r2SCAN+rVV10 predicts that the band of the bend of OH bonded to Si (mixed with the motion of the slab's own bonds; Si-O stretch of OH bonded to Si; one mode per cell) at the reacting site after the step O-H* + SiH2I2 → O-SiH2I* + HI on amorphous SiO2 with 4.1 OH per nm² (1.5 nm² cell) (remark: one small patch, and a learned potential made the glass; the product may have lower forms) has a fraction of the band's vibrational character from the assigned motion of 50 %. r2SCAN+rVV10 gives the band of the wag of CH2 bonded to two C (one mode per cell) at the reacting site after the step Si-H* + Si(nPr)Cl3 → Si-Si(nPr)Cl2* + HCl on Si(100)-(2×1), with one H on each dimer atom (1.2 nm² cell) (remark: the product may have lower forms) a fraction of the band's vibrational character from the assigned motion of 62 %.